[DFT (r2SCAN)] monoclinic GaAg2LiF6 (space group P21/c, monoclinic): minimum Ga–F interatomic distance = 1.90 angstrom, minimum Li–F interatomic distance = 2.02 angstrom, minimum Ag–F interatomic distance = 2.42 angstrom
[r2SCAN+rVV10] cubic Bi12Ir4Sr (space group Im-3, cubic): minimum Ir–Bi interatomic distance = 2.74 angstrom, minimum Sr–Bi interatomic distance = 3.63 angstrom
[DFT (r2SCAN)] Ta3VCr7Al (space group P3m1): Cr–Cr nearest-neighbor distance = 2.37 angstrom, minimum V–Cr interatomic distance = 2.45 angstrom, minimum Ta–Cr interatomic distance = 2.83 angstrom, minimum Cr–Al interatomic distance = 2.84 angstrom
[r2SCAN+rVV10] monoclinic C7H5ClN2O3 (space group P21/c, monoclinic): minimum H–N interatomic distance = 1.01 angstrom, minimum C–H interatomic distance = 1.08 angstrom, minimum O–N interatomic distance = 1.22 angstrom, minimum C–O interatomic distance = 1.24 angstrom, C–C nearest-neighbor distance = 1.38 angstrom, minimum C–Cl interatomic distance = 1.71 angstrom
[r2SCAN+U] orthorhombic GaInCoO4 (space group Imma, orthorhombic): minimum Ga–O interatomic distance = 1.88 angstrom, minimum Co–O interatomic distance = 2.13 angstrom, minimum In–O interatomic distance = 2.15 angstrom
[DFT (r2SCAN)] tetragonal In5ZnRh2 (space group P42/m, tetragonal): minimum Rh–Zn interatomic distance = 2.59 angstrom, minimum Rh–In interatomic distance = 2.62 angstrom
[DFT (r2SCAN)] monoclinic ScNaKF5 (space group C2/c, monoclinic): minimum Sc–F interatomic distance = 2.00 angstrom, minimum Na–F interatomic distance = 2.15 angstrom, minimum K–F interatomic distance = 2.71 angstrom
[DFT (r2SCAN)] monoclinic BiTeO4F (space group C2/m, monoclinic): minimum Te–O interatomic distance = 1.80 angstrom, minimum Bi–F interatomic distance = 2.22 angstrom
[DFT (r2SCAN)] CaTiIr2Ge (space group I-4m2): minimum Ir–Ge interatomic distance = 2.53 angstrom, minimum Ti–Ir interatomic distance = 2.53 angstrom, minimum Ca–Ir interatomic distance = 3.14 angstrom
[DFT (r2SCAN)] orthorhombic Fe2LaSiN (space group Cmcm, orthorhombic): minimum Fe–N interatomic distance = 1.90 angstrom, minimum Fe–Si interatomic distance = 2.45 angstrom, minimum La–N interatomic distance = 2.64 angstrom
[DFT (r2SCAN)] trigonal TiNpTlO6 (space group P312, trigonal): minimum Ti–O interatomic distance = 1.97 angstrom, minimum Np–O interatomic distance = 2.01 angstrom, minimum Tl–O interatomic distance = 2.84 angstrom
[DFT (r2SCAN)] tetragonal Ga2PdRh4Fe (space group P4/mmm, tetragonal): minimum Fe–Rh interatomic distance = 2.56 angstrom, minimum Rh–Ga interatomic distance = 2.56 angstrom, minimum Rh–Pd interatomic distance = 2.67 angstrom
[r2SCAN+rVV10] marcasite-type Bi2Pt: minimum Pt–Bi interatomic distance = 2.75 angstrom
[DFT (r2SCAN)] orthorhombic Pd4CaP2 (space group Cmmm, orthorhombic): P–P nearest-neighbor distance = 2.20 angstrom, minimum Pd–P interatomic distance = 2.37 angstrom, minimum Ca–Pd interatomic distance = 3.04 angstrom
[DFT (r2SCAN)] Fe5Sn7 (space group I4mm): Fe–Fe nearest-neighbor distance = 2.49 angstrom, minimum Fe–Sn interatomic distance = 2.61 angstrom
[r2SCAN+rVV10] triclinic C30H28Cu2N6O12 (space group P-1, triclinic): minimum H–O interatomic distance = 0.97 angstrom, minimum N–H interatomic distance = 1.02 angstrom, minimum H–C interatomic distance = 1.08 angstrom, minimum C–O interatomic distance = 1.23 angstrom, minimum N–C interatomic distance = 1.34 angstrom, C–C nearest-neighbor distance = 1.38 angstrom
[r2SCAN+rVV10] BaPrCuTe3 (space group Cmcm): minimum Cu–Te interatomic distance = 2.65 angstrom, minimum Pr–Te interatomic distance = 3.11 angstrom, minimum Ba–Te interatomic distance = 3.46 angstrom
[DFT (r2SCAN)] monoclinic Ir2Ni3Fe2 (space group C2/m, monoclinic): minimum Fe–Ni interatomic distance = 2.44 angstrom, minimum Ni–Ir interatomic distance = 2.55 angstrom
[r2SCAN+rVV10] monoclinic Ag2LiNaCl6 (space group C2/c, monoclinic): minimum Ag–Cl interatomic distance = 2.36 angstrom, minimum Li–Cl interatomic distance = 2.39 angstrom, minimum Na–Cl interatomic distance = 2.63 angstrom
[DFT (r2SCAN)] monoclinic Pu4Al4O11 (space group Pm, monoclinic): minimum Al–O interatomic distance = 1.86 angstrom, minimum Pu–O interatomic distance = 2.44 angstrom
[DFT (r2SCAN)] monoclinic MoLa2SiO8 (space group P21/c, monoclinic): minimum Si–O interatomic distance = 1.64 angstrom, minimum Mo–O interatomic distance = 1.77 angstrom, minimum La–O interatomic distance = 2.37 angstrom
[DFT (r2SCAN)] trigonal Ru3Mo2V4 (space group P-3m1, trigonal): minimum V–Ru interatomic distance = 2.45 angstrom, V–V nearest-neighbor distance = 2.53 angstrom, minimum V–Mo interatomic distance = 2.62 angstrom
[DFT (r2SCAN)] cubic Ca2NF (space group Fd-3m, cubic): minimum Ca–N interatomic distance = 2.38 angstrom, minimum Ca–F interatomic distance = 2.59 angstrom
[DFT (r2SCAN)] monoclinic NpAg3Li2S6 (space group C2/m, monoclinic): minimum Np–S interatomic distance = 2.55 angstrom, minimum Li–S interatomic distance = 2.58 angstrom, minimum Ag–S interatomic distance = 2.59 angstrom